DFT results

## NH3 adsorbed on the Mo(321) surface precovered with 9.0 × 10^14 CO/cm², supercell area of 1.11 nm²
rev-vdW-DF2 results
remark: the layer has a lower arrangement that the search missed; the search may have missed a lower arrangement of the layer
shortest bond from adsorbate N to surface Mo: 2.27 Å
N-H bond length within the adsorbate: 1.03 Å

## N(CH3)2 adsorbate on a Mo/Si-terminated (110) slab of tetragonal MoSi2
rev-vdW-DF2 results
shortest bond from adsorbate N to surface Mo: 2.02 Å
longest C-H bond length within the adsorbate: 1.11 Å
C-N bond length within the adsorbate: 1.45 Å